When the product complex of the gas-phase protolysis Zr(N(CH3)2)4 + HCOOH → Zr(N(CH3)2)3(HCOO) + HN(CH3)2 (singlet) is calculated with ωB97X-D3(BJ), the zirconium–nitrogen distance for the bond that the reaction cleaves is 2.53 Å, the Mayer bond order of the Zr–N bond broken in the reaction is 0.23, the hydrogen–oxygen distance for the bond that the reaction cleaves is 2.67 Å, the Mayer bond order of the H–O bond broken in the reaction is 0.00, the Zr–O distance (bond formed in the reaction) is 2.29 Å and the Mayer bond index of the Zr-O bond that the reaction creates is 0.88.